| crystal | symmetry | system | method | remark | result |
|---|---|---|---|---|---|
| monoclinic HfO2 | P21/c | Ba on Hf's site next to N on O's site, charge +2, at a 3-fold site of O, C1 symmetry | DFT-r2SCAN | - | mean N–O distance (defect N to 2 O neighbours) 1.363 Å; total magnetic moment (spin contribution) 1 μ_B |
| amorphous SiO2 with 4.1 OH per nm² | - | reaction O-[C3H9Si]* + Hf(NO3)4 → O-Hf(NO3)3* + [C3H9Si]NO3 at a full inhibitor layer of (dimethylamino)trimethylsilane (bound by SiMe3(NMe2) + H* → SiC3H9* + C2H7N; 2.8 per nm²), less one molecule per cell,, 1.45 nm² cell | ωB97M-V//r²SCAN+rVV10 | not checked against measurements; one patch of a glass that a learned potential made; the slab has a lower form | apparent barrier (transition state vs. separated reactants) 0.80 eV; E$_{TS}$ − E$_{IS}$, with the adsorbed state as initial state (IS) 1.88 eV; reaction energy from the separated reactants to the adsorbed products -0.60 eV; energy of the separated products relative to the separated reactants -0.18 eV |
| reaction Rh(acac)3* + H* → Rh(acac)2* + Hacac* on Si-terminated MnP-type RhSi(011) (axes b < a < c) | - | Hacac: acetylacetone (enol), acac: acetylacetonate | harmonic transition-state theory on rev-vdW-DF2 | this method missed its lab check on barriers; the path may rise further; only an estimate, as no saddle converged | log10(k$_{f}$/s⁻¹) at 200 °C, per site at unit coverages 3.5; log10(k$_{f}$/s⁻¹) at 300 °C, per site at unit coverages 5.4; log10(k$_{f}$/s⁻¹) at 400 °C, per site at unit coverages 6.7; common logarithm of the rate constant of the back reaction in s⁻¹ per site, at 300 °C and unit coverages -20.5 |
| Si(100)-(2×1), with one Cl on each dimer atom | - | etch step (*Si)GeCl3 + Cl(g) → *Si• + GeCl4(g) (Cl• breaking the last Ge-Si back bond, from the Ge side; once the site has reacted with 2 Cl2; Ge in place of the reacting Si atom), 1.18 nm² cell | transition-state theory on HSE06-D3(BJ)//r²SCAN+rVV10 with a ωB97M-V cluster correction | r2SCAN+rVV10 missed its lab check on barriers; a lower path may exist; includes the strain of a crowded layer; semilocal DFT tends to lower or remove radicals' barriers; without the halogen atom's spin-orbit coupling | log10 of the rate of passing over the activation barrier in s⁻¹ per available site, gas reactant at 1 Torr, 25 °C -2.0; log10 of the rate of passing over the activation barrier in s⁻¹ per available site, gas reactant at 1 Torr, 250 °C 0.6; log10 of the rate of passing over the activation barrier in s⁻¹ per available site, gas reactant at 1 Torr, 600 °C 2.1 |
| gaseous Ru(CO)4(thf)⁺ | - | cation of: tetracarbonyl(tetrahydrofuran)ruthenium | ωB97M-V//ωB97X-D3(BJ) | - | GS spin multiplicity 2 |
| hcp Ru(0001) with an ordered adlayer of one O atom per primitive surface cell | - | primitive surface cell | r²SCAN + Boltzmann transport | this method missed its lab check; the layer's order was imposed; the layer has no moiré or disorder to scatter from | drift-momentum loss fraction 1 − p on electron scattering (specular = 0) 0.031; Δρ·d per surface, thick-film limit 0.22 μΩ cm nm |
| GeH$_{4}$ + HCl → GeH$_{3}$Cl + H$_{2}$ (gas-phase protonolysis) | - | - | transition-state theory with Eckart tunneling on r²SCAN-D4//ωB97X-D3(BJ) | the same calculation in ωB97M-V missed its lab check on rates | log10 of the high-pressure-limit rate constant (cm³ molecule⁻¹ s⁻¹) at 100 °C -33.1; log10 of the high-pressure-limit rate constant (cm³ molecule⁻¹ s⁻¹) at 200 °C -28.5; log10 of the high-pressure-limit rate constant (cm³ molecule⁻¹ s⁻¹) at 300 °C -25.5; log10 of the high-pressure-limit rate constant (cm³ molecule⁻¹ s⁻¹) at 400 °C -23.4 |
| reaction of H$_{2}$O$_{2}$ with GeH$_{2}$(SiH$_{3}$)$_{2}$ in water to give H$_{2}$O and GeH$_{2}$(SiH$_{3}$)(OSiH$_{3}$) | - | 1 M undissociated species in pure water, implicit solvent only | DLPNO-CCSD(T)/CBS//B3LYP-D4 plus ωB97M-V/SMD solvation | checked against only a few measurements | ΔG$_{rxn}$ at 25 °C -424.4 kJ/mol |